Calculated properties

crystal  space group  case  theory  calculated band gap [eV]
MgTlAlTe₄  No. 82  -  MS2  0.77
BaLa2Nb2O9  I4/mmm  -  HSE06  2.93
NbMoTi₂O₈  No. 21  -  r²SCAN  0.00
V₄SnC₂Se  No. 187  -  WC  0.00
NiCo₆In  No. 123  in the unit cell of NiCo₆Al  PBEsol+DMFT  0.00
C10H10Fe  P21/c  at 2 GPa  LDA  2.53
RbK2Ag3C6  C2/m  -  evGW@r2SCAN  4.81
CS2  Pbcn  -  DD-r2SCANH  5.63
CB₄Cl₆O  No. 160  shear strain of +4.5% between the [11-20] and [0001] directions  CAM-B3LYP  8.52
HfPdPb  No. 216  -  HSE06  0.43
ScTlTe₂O₈  No. 164  -  HSE06  4.47
FeSnPb  No. 46  opposite spins on successive (001) layers  PBEsol  0.00
SrMgO₄  No. 5  -  TASK  4.48
Ba₂CaRuSe₆  No. 87  -2.4% (001) biaxial strain  HSE06  1.10
Sc₂TiZnN  No. 123  -1.5% [001] uniaxial strain  PBEsol  0.00
ordered Sr₀.₂₅Ba₀.₇₅Au  No. 156  -  HSE06  0.00